Simulation summary

O_i near the a-Al2O3/bixbyite In2O3(001) interface, 1.9 Å into the amorphous Al2O3 from interface 2, bonded to 2 Al + 1 In at charge +2, bonded to 4 Al at charge -2, Fermi level at the VBM of bixbyite In2O3, against O2 molecules; HISS (remark: one site in one model; the defect moves or rebonds away from this site; its depth differs with its charge; a lower state of another sort isn't counted; not checked against measurements); E_form(q = +2) -1.21 eV
hydroxylated monoclinic ZrO2(-111), with 4.5 bridging OH per nm², reaction C6H6N* + H2 → aniline + H* at a full inhibitor layer of aniline (bound by aniline + OH* → C6H6N* + H2O; 2.3 per nm²), 1.33 nm² cell, gas at 10 Pa; transition-state theory on ωB97M-V//r2SCAN+rVV10 (remark: r2SCAN+rVV10 missed its lab check on layers' densities and losses; with estimated vibrations); log10 of the net rate per site in s⁻¹ at 150 °C, ignoring competing reactions -14.3; log10 of the net rate per site in s⁻¹ at 250 °C, ignoring competing reactions -10.1; log10 of the net rate per site in s⁻¹ at 350 °C, ignoring competing reactions -7.3; log10 of the net rate per site in s⁻¹ at 450 °C, ignoring competing reactions -5.3
amorphous ternary oxide containing indium and gallium in a mole ratio of 1 to 5, Ga atom (bonded to 4 O; 3.08 Å from the defect) at interstitial H (charge +1; as a hydroxyl; nearest metals Ga at 2.5 Å, Ga at 2.5 Å, Ga at 2.7 Å, Ga at 2.8 Å and Ga at 3.1 Å); HSE06 on r2SCAN geometries (remark: such values missed their lab check; a learned potential made the glass); ⁷¹Ga C_Q -16.5 MHz
tetragonal ordered Ge0.25Si0.75 (P-4m2, No. 115), Cr_i, ordered alloy; DFT (r2SCAN) (remark: a lower state may be missing); number of unpaired electrons per defect of charge +1 5; number of unpaired electrons per defect of charge 0 4; m_loc(Cr), q = +1, PAW-sphere projection 3.38 Bohr magnetons; m_loc(Cr), q = 0, PAW-sphere projection 3.12 Bohr magnetons
amorphous InGaZnO4 of low density (5.53 g/cm³), In atom (bonded to 6 O at 2.10 to 2.28 Å), defect-free, quenched sample 8; LAK on r2SCAN geometries (remark: such values missed their lab check, which had only other elements; a learned potential made the glass); C_Q(¹¹⁵In) -129 MHz
gaseous BiMe2(nPr); PBE0-D3(BJ); d_min(Bi-C), central atom to ligand 2.251 angstrom; longest Bi–C coordination distance at the Bi center 2.260 angstrom; IAO charge on the central Bi 0.70 e; Bader partial charge on the Bi centre 0.93 e
the reaction CH3OH* → CH3O* + H* on Ru(0001) precovered with 1.9 (EtCp) per nm², 1.59 nm² cell; harmonic transition-state theory on RPBE//rev-vdW-DF2 (remark: any barrier to entering the layer is left out); log10 of the reactive uptake coefficient at 300 °C, excluding site blocking by the layer -12.1
a 5-atom Re cluster on bare α-Al2O3(0001), lowest heaped or upright form; r2SCAN+rVV10; min. d(Re–Re), intracluster 2.28 angstrom; shortest adsorbate–O(surface) distance 2.10 angstrom; Bader net charge on the supported cluster (positive = electron-deficient) -0.02 e; μ_spin(cluster), Hirshfeld 0.8 Bohr magnetons; adhesion energy relative to the free cluster frozen in its supported geometry (positive = bound) 7.42 eV